DFT results

GGA-PBE predicts that B1 zirconium monocarbide has an electronic DOS in a window of about ±0.2 eV centered on the Fermi energy of 0.154 states/eV per atom, an avg. Fermi velocity vF of 5.622 10⁵ m/s, a polycrystalline shear modulus in the Voigt-Reuss-Hill approximation of 163.4 GPa, an E_VRH of 394.0 GPa, a c11 of 461.9 GPa and a c12 of 103.2 GPa. Experiment gives it a shear modulus of 170 GPa (single crystal), a Young's modulus of 390 GPa (293 K), a C11 of 472 GPa (cubic, single crystal, 298 K) and a C12 of 98.7 GPa (cubic, single crystal, 298 K). PBE+SOC predicts that TiB2 (titanium diboride) (space group P6/mmm) (in the ZrB2 lattice) has an electronic DOS in a window of about ±0.2 eV centered on the Fermi energy of 0.162 states/eV per atom and an avg. Fermi velocity vF of 4.093 10⁵ m/s.